r²SCAN predicts that C10H8As3O6V in C2, #5 has a calculated band gap of 1.9 eV.

optPBE-vdW gives Cu2ZnTiS2Se2 in Ama2, #40 (remark: doubtful: it includes the strain energy of another functional's geometry) an energy of formation of -0.7 eV/atom.

GGA-PBEsol gives Hf2VS2Se4 in P-3m1, #164 (remark: doubtful: it includes the strain energy of another functional's geometry) an energy of formation of -1.2 eV/atom.

optPBE-vdW gives CrPSiO in Pmc2_1, #26 (up-up-down-down magnetic structure) a density of states within about 0.4 eV of the Fermi level of 0.315 states/eV per atom, a largest spin moment on one atom of 3.797 μB and an energy relative to the parallel start of -107.3 meV per Cr atom.

HISS predicts that C16H11ClO in P1 (+1.5% uniaxial strain along [010]) (remark: doubtful: the cell may not be fully relaxed) has a mean electron mass of 5.22 m_e.

MACE-MPA-0 (machine-learned potential) gives CsZnAs3O6 in R3, #146 (remark: without LO-TO splitting) a top optical phonon of 777 cm-1.

SevenNet-0 (machine-learned potential) predicts that the vanadium nickel gallium carbide V4NiGaC2 in P-6m2, #187 has a bulk modulus of 176 GPa.

AM05 predicts that the magnesium cadmium zinc sulfide MgCd2ZnS4 in P-42m, #111 has a calculated band gap of 1.9 eV.

PBEsol+DMFT predicts that the tungsten manganese arsenide WMnAs in P4/nmm, #129 (remark: not the ground state) has a largest lasting moment of a d shell in the paramagnet of 2.840 μB and a largest instantaneous moment of a d shell of 3.168 μB.

GGA-PBEsol predicts that the francium potassium niobium oxide FrK2NbO4 in I-42m, #121 (sheared by +4.5% between the [110] and [001] axes) has a hole mass (harmonic mean over directions) of 2.697 m_e, an energy relative to the unstrained cell of 1.540 meV/atom and a shear stress of 0.547 GPa.

HSE gives Sc5C3N in P6_3mc, #186 a calculated smallest direct gap of 0.635 eV.

PET-MAD-S 1.6 (machine-learned potential) gives ordered Mg0.25Zn0.75Se in C2/m, #12 a lowest optical phonon at the zone centre (negative if imaginary) of -55.89 cm⁻¹.